Simulation summary

orthorhombic HoCrO3 (temperature: 300) was studied in DFT-HSE06, where its 4ph share of the total scattering rate of heat-carrying phonons at 300 K (HSE06 phonon BTE) equals 8.6 % and its Λ at κ_cum/κL = 0.5 (HSE06 phonon BTE, 300 K) equals 91.9 nm.